First-principles data

Compound	Case	Method	Remark	Result
amorphous In-Ga-Zn oxide (In:Ga:Zn = 1:3:6)	O atom (bonded to 1 In, 2 Ga and 1 Zn at 1.88 to 2.23 Å), defect-free, quenched sample 6	LAK on r2SCAN geometries	such values missed their lab check; a learned potential made the glass	¹⁷O C_Q -1.55 MHz
amorphous Ga-Zn-O with Ga:Zn = 1:1	Ga atom (neighbours O at 1.81, 1.89 and 1.89 Å; H at 1.83 Å; nearest metal Ga at 2.54 Å; 1.55 Å from the defect) at an O vacancy holding one H (charge 0; as H on metal; the missing O was bonded to 3 Ga; nearest metals Ga at 1.6 Å, Ga at 2.0 Å, Ga at 2.1 Å, Zn at 3.2 Å and Zn at 3.3 Å)	HSE06 on r2SCAN geometries	not checked against measurements; a learned potential made the glass; it may ionize in a larger cell; this method's Ga and In couplings were 30 to 70% too small in two measured radicals; the isotropic part lacks core polarization; this form is never the stable one in HSE06	a_iso for ⁶⁹Ga 857 MHz; ⁶⁹Ga hyperfine tensor principal component with the smallest absolute value 809 MHz; gallium-69 principal hyperfine parameter A of intermediate magnitude 817 MHz; principal value of A(⁶⁹Ga) with the largest magnitude 945 MHz
Al substitutional at the Sn site of freestanding single-layer SnO	-	r2SCAN+rVV10	-	equilibrium charge state at midgap 1 e
monoclinic HfO2	substitutional cadmium impurity at the hafnium site, charge -1, spin 1/2, about C1 symmetry, nucleus: O with 3 Hf at 2.07 to 2.15 Å, 2.39 Å from the atom with the most spin	r2SCAN on HSE06 geometries	this charge is never the stable one; in a test radical the isotropic part was over 25% off the all-electron value	¹⁷O isotropic hyperfine coupling constant -39.6 MHz; ¹⁷O anisotropic HFCC A_aniso (A∥ = A_iso + 2A_aniso) -33.1 MHz